Calculated properties

solid Ru(C8H10O)(acac)2 (C8H10O has SMILES C1=CC2CC=CC(C1)O2) (molecular crystal, space group P-1, 2 formula units per primitive cell) was studied in rev-vdW-DF2, where its average Ru–O bond length equals 2.080 angstrom, its average Ru–C bond length equals 2.189 angstrom, its shortest non-bonded C...H distance between molecules equals 2.68 angstrom, its shortest intermolecular H···H distance equals 2.16 angstrom and its shortest non-bonded O...H distance between molecules equals 2.50 angstrom.
Within rev-vdW-DF2, solid Ru(C9H12)(acac)2 (C9H12 has SMILES C1=CC2CC=CC(C1)C2) (molecular solid crystallizing in P1̄, primitive cell containing 2 formula units) is found to have an average Ru–O bond length of 2.077 angstrom, an average Ru–C bond length of 2.197 angstrom, a shortest non-bonded C...H distance between molecules of 2.65 angstrom, a shortest intermolecular H···H distance of 2.12 angstrom and a shortest non-bonded O...H distance between molecules of 2.52 angstrom.